Calculated properties

compound  symmetry  case  theory  remark  result
monoclinic ZrO2  No. 14  substitutional Pd on the Zr site (Pd_Zr)  r²SCAN with HSE06 band edges  less sure for a partly filled d or f shell; an unsure finite-size correction; the host's gap may be too narrow  transition level ε(3-/4-) measured from the VBM 4.68 eV; transition level ε(3-/4-) measured down from the CBM 0.53 eV
cubic SrTiO3  No. 221  interstitial Cu (Cu_i)  DFT-HSE06  a lower state may be missing; less sure for a partly filled d or f shell; the host's gap is unsure; this method missed its lab check  transition level ε(3+/2+) measured from the VBM 0.97 eV; transition level ε(3+/2+) measured down from the CBM 2.36 eV; transition level ε(2+/1+) measured from the VBM 2.39 eV; transition level ε(2+/1+) measured down from the CBM 0.94 eV